CoGa2Al6 (#71) by r2SCAN+rVV10 => density of states within about 0.2 eV of the Fermi level 0.222 states/eV per atom